According to r²SCAN, Ni12Mn3Ta (No. 123) has an atomic volume of 11.4 Å3/atom.
At the r2SCAN+U, by a search for non-collinear orders level, Cr2F5 (C2/c) shows a M_tot (noncollinear) of 0.00 μB per formula unit.
According to r2SCAN+rVV10, BiPrSe2 (No. 166) has an E_f of -1.18 eV per atom.
At the r²SCAN level, YTi4N6 (Cmcm) shows a bulk elastic modulus of 238 GPa.
According to DD-r2SCANH with spin-orbit coupling, AlSe (aluminum monoselenide) (No. 194) has an energy by which the lowest direct gap exceeds the band gap with the DD-r2SCANH functional of 1.28 eV.
According to Meep, on r2SCAN, TaTe2 (tantalum ditelluride) (No. 186) has a polarization contrast ratio of the wire grid at a wavelength of 365 nm of 28.0 dB and a transmittance of the wire-grid polarizer at 365 nm of 63 %.
According to r2SCAN, with HSE06's ε∞, AlGd3O6 (No. 36) has a max. Gamma-point phonon frequency (incl. LO/TO splitting) of 790 cm⁻¹.
At the r²SCAN level, InTi (No. 123) shows a shear modulus G of 57 GPa and a Young's modulus of 143 GPa.